formula & symmetry & theory & mean distance from the Hf site to its 6 nearest neighbours [Å] \\
\hline
Mo2HfSe6 & C2/m, No. 12 & r2SCAN+rVV10 & 2.628 \\